At the HSE06@PBE level, sodium tantalum sulfide (Na3TaS4) in No. 215 shows a computed bandgap energy of 4.45 eV. According to PBE0, ordered Sc0.5Ga0.5N in No. 156 has a computed bandgap energy of 3.87 eV. At the HSE06@PBE level, GeSiN2O in Cm (-0.5% uniaxial strain along [100]) shows a computed bandgap energy of 4.94 eV. At the PBE0@PBE level, ordered NaTa0.5Nb0.5O3 in No. 123 shows a computed bandgap energy of 4.20 eV.